Simulation summary

According to HSE06, CdSiTe3 (space group C2/m) has a calculated band gap of 1.16 eV. According to HSE06, Li4O(O2) (space group R-3m) has a calculated band gap of 5.26 eV. According to PBE, BaLa2NiO5 (barium lanthanum nickel oxide) (space group I4/mcm) has a calculated band gap of 0.75 eV. According to PBE, double perovskite La2MnCrO6 has a calculated band gap of 0.00 eV. According to r²SCAN, MgZr (space group P-6m2) has a calculated band gap of 0.00 eV. At the r²SCAN level, NaCrMo3N5 (space group R3m) shows a calculated band gap of 0.00 eV. According to HSE06, Li2ZnO2 (lithium zinc oxide) (space group I41/acd) has a calculated band gap of 3.44 eV. According to PBE, Cs3GdHg3O6 (cesium gadolinium mercury oxide) (space group R-3m) has a calculated band gap of 1.74 eV.